According to optB86b-vdW, a bilayer of GaSe-type Ga2SSe (Se-Ga-Ga-S from the bottom) on SnS2 midway between AbC AccA and AbC BaaB stacking (bottom-up stacking notation, uppercase anions, strained into a commensurate 1×1 cell) (remark: not checked against measurements) has an electrostatic potential step Δφ across the slab (vacuum above minus below) of -174.3 mV.
According to optB86b-vdW, ZrSSe (Se/Zr/S, bottom to top) atop monolayer HfSe2, AbC AcB stacking (bottom-up stacking notation, uppercase anions, strained into a commensurate 1×1 cell) (remark: not checked against measurements) has an electrostatic potential step Δφ across the slab (vacuum above minus below) of 86.0 mV, a wavenumber of the rigid-layer shear mode of 13.8 cm^-1 and a LB mode frequency (rigid-layer approximation) of 31.3 cm^-1.